Compound, Symmetry, Case, measured, Functional, Remark, Result
InBiTe3, "C2/m, #12", "freestanding sheet, 2-layer", -, PBE0, "doubtful: the cells may differ in a second way, such as a distortion that only some of them made, so their differences needn't come from the stated change", calculated bandgap energy 1.06 eV
ordered Ga0.25Al0.75As (11-20), "R3m, #160", 10.0 Å thick film, -, DFT (LDA), -, electron affinity 4.72 eV
ordered CuBr0.25Cl0.75, "P-43m, #215", -, -, DFT (LDA), -, heat of formation -0.50 eV/atom
YSc2N3, Cmcm, "C substituting for N (next to 4 Sc and 2 Y), 8.33% C", -, PBE0, -, calculated maximum gap around the Fermi energy 0.246 eV; calculated energy gap between occupied and unoccupied states 0.000 eV
CoMoSi (110), "F-43m, #216", 9.8 Å thick film, -, DFT-PBEsol, -, largest atomic spin magnetic moment 0.000 μ_B
MoW2S3Se3, "Cm, #8", "freestanding sheet, 1 layer thick", -, PBE+D3(BJ), doubtful, IP 5.27 eV
2H-AlP, -, -, AlP (phase not stated): band gap 2.45 eV (approximate), HSE06@PBE, -, calculated maximum gap around the Fermi energy 2.802 eV; calculated energy gap between occupied and unoccupied states 2.802 eV
tetragonal SiS2 (110), "I-42d, #122", 5.7 Å thick film, -, DFT (LDA), -, specific surface energy 0.83 J/m²